amorphous MoO3 with 4.1 OH per nm² (a model of molybdenum's native oxide), tetrakis(dimethylamido)hafnium adsorbed, 1.46 nm² cell | r²SCAN+rVV10 (remark: an electron probably moves on adsorption; one patch of a glass that a learned potential made) | shortest distance from the molecule's Hf to the surface's O 2.19 Å | elongation of the molecule's most stretched Hf-N bond on adsorption 6 % | net Bader charge of the adsorbed molecule 0.98 e
amorphous HfO2 film surface with an areal OH density of 6.7/nm², tetrakis(ethylmethylamido)hafnium adsorbed, surface cell area 1.19 nm² | r²SCAN+rVV10 (remark: a lower, reacted state exists; crowded by its periodic images; includes a rearrangement of the surface; one patch of a glass that a learned potential made) | shortest distance from the molecule's Hf to the surface's O 2.15 Å | shortest distance from the molecule's N to the surface's Hf 2.41 Å | shortest distance from the molecule's N to the surface's H 1.90 Å | elongation of the molecule's most stretched Hf-N bond on adsorption 13 % | net Bader charge of the adsorbed molecule 0.06 e
a-SiO2 in the dried state (surface concentration of free OH: 1.4/nm²) with Si sites that are strained and exposed, HfCl4 adsorbed on a full inhibitor layer of aniline (bound by aniline → C6H6N* + H*; 1.4 per nm²), less one molecule per cell,, surface cell area 1.45 nm² | r²SCAN+rVV10 (remark: one patch of a glass that a learned potential made; the slab has a lower form) | shortest distance from the molecule's Hf to the surface's O 2.14 Å | shortest distance from the molecule's Cl to the surface's Si 2.20 Å | height of the precursor's Hf above the undisturbed layer's top heavy atom 0.5 Å | net Bader charge of the adsorbed molecule -0.07 e